Calculated properties

RbOH·H2O (space group Cm); r²SCAN; energy of formation -1.28 eV per atom [experiment: RbOH(H2O) (phase not stated): formation enthalpy = -177.8 kcal/mol (298 K)]
Rh2O3 (space group R-3c); r²SCAN; net moment 0.00 μB per atom
Cs2TaO3F (space group P1); HSE; calculated least direct gap 4.01 eV; calculated band gap with spin-orbit coupling 3.81 eV
YIr2Si2 (space group I4/mmm); r²SCAN; density 10.73 g/cm³; states at Fermi level 0.35 per eV per atom
Li2Mg2Ga5Al (space group R3m); r²SCAN; volume 17.1 Å³ per atom
aluminium (Al) (space group P-3m1); GGA-PBEsol; resistivity at 300 K 3.2 μΩ cm [experiment: Al (fcc, Fm-3m): resistivity = 2.7 μΩ cm (bulk)]
ludwigite-type Mg2InO2(BO3); G0W0@r2SCAN (with r2SCAN's spin-orbit coupling added); calculated least direct gap by G0W0 with spin-orbit coupling 6.16 eV; calculated excess of the least direct gap over the band gap by G0W0 with spin-orbit coupling 0.00 eV
MgRh6P4 (space group P-6m2); r²SCAN; plasmonic quality −ε1/ε2 at 532 nm 0.00; reflectance at 532 nm 45 %; transmittance of daylight through a film 10 nm thick 26 %; contrast of the reflectance between polarisations at 532 nm 9 points
BiTeAt (space group P-3m1); rev-vdW-DF2; net moment 0.00 μB per atom
Ba3PbS4 (space group I4/mmm); r2SCAN, averaged at 300 K; mean hole mass 0.47 mₑ
lanthanum oxyselenide (La2O2Se) (space group P-3m1); DD-r2SCANH with spin-orbit coupling; excess of the least direct gap over the band gap by DD-r2SCANH 0.25 eV
NaAu3S2 (space group R-3m); HSE06 with spin-orbit coupling; excess of the least direct gap over the band gap by HSE06 with spin-orbit coupling 0.00 eV; narrowing of HSE06's band gap by spin-orbit coupling 0.31 eV
ordered Ta0.5Nb0.5Se3 (space group P21/m); r2SCAN+rVV10; density 7.11 g/cm³; energy above competing phases 0 meV/atom; cohesive energy 4.70 eV/atom; states at Fermi level 0.19 per eV per atom
K2HgSnSe4 (space group I-42m); HSE; calculated band gap 2.44 eV [experiment: K2HgSnSe4 (tetragonal): band gap = 2.01 eV]
Li2Al2SiS6 (space group Fdd2); r²SCAN; volume 21.3 Å³ per atom
AgZnScS3 (space group R3m); r²SCAN; energy of formation -1.27 eV per atom
CsCl-type YZn; r²SCAN; plasma energy in r2SCAN 4.52 eV; resistivity at 300 K of a square wire 8 nm wide in r2SCAN 52.1 μΩ cm; phonon-limited resistivity at 77 K by Ziman's formula 7.16 μΩ cm; rise of the phonon-limited resistivity with temperature at 300 K in r2SCAN 0.35 % per K; Drude lifetime of the electrons at 300 K in r2SCAN 6.2 fs; ratio of the highest to the lowest resistivity by direction in r2SCAN 1
Li2S2 (space group P63/mmc); HSE; calculated least direct gap 2.14 eV
Li2BaGe2 (space group I4/mmm); anisotropic Eliashberg theory in PBEsol; superconducting temperature by anisotropic Eliashberg theory 1.6 K
Sr2GaNbO6 (space group R-3m); r2SCAN+rVV10; energy of formation -3.02 eV per atom
Re3H (space group P6322); r²SCAN; plasma energy in r2SCAN 5.53 eV; resistivity at 300 K of a square wire 8 nm wide in r2SCAN 20.5 μΩ cm; phonon-limited resistivity at 77 K by Ziman's formula in r2SCAN 2.96 μΩ cm; rise of the phonon-limited resistivity with temperature at 300 K in r2SCAN 0.37 % per K; Drude lifetime of the electrons at 300 K in r2SCAN 7.9 fs; ratio of the highest to the lowest resistivity by direction 1.48
Rb3CuSe2 (space group R-3c); r2SCAN+rVV10; energy of formation -1.03 eV per atom
antiferroelectric potassium cyanide, gap: G0W0; the Bethe-Salpeter equation (on r2SCAN's bands, from G0W0's gap); calculated photon energy of the first bright exciton (counted from G0W0's gap) 6.43 eV
disodium telluride (Na2Te) (space group Fm-3m); r2SCAN+rVV10; calculated band gap 2.66 eV
BiSbCl2 (space group C2/m); r2SCAN+rVV10; energy of formation -0.78 eV per atom
Li4H (space group P-3m1); r2SCAN+rVV10; volume 15.1 Å³ per atom
CaMgAs (space group P4/nmm); r²SCAN; density 3.35 g/cm³; cohesive energy 3.05 eV/atom; states at Fermi level 0.315 per eV per atom
PbTeS3 (space group P212121); r²SCAN; net moment 0.00 μB per atom
Li4MnZr2Cl12 (space group Cmmm); PBEsol, at 300 K with vibrations; volume at 300 K with vibrations by PBEsol 22.18 Å³ per atom
BaHf2Se4 (space group P2/m); r2SCAN+rVV10; density 7.04 g/cm³; energy above competing phases 110 meV/atom; cohesive energy 5.44 eV/atom; states at Fermi level 0.41 per eV per atom
Mg2ZnCl6 (space group P-31m); r2SCAN+rVV10; energy of formation -1.95 eV per atom
Ag2InRhF8 (space group P-1); r2SCAN+rVV10; energy of formation -1.93 eV per atom